Crystal & Symmetry & Case & Method & one-dimensional root mean square displacement of iridium atoms at 298 K (PBEsol) [Å] \\
\hline
tetragonal ThIrSi3 & I4mm & element: Ir & PBEsol, harmonic & 0.064 \\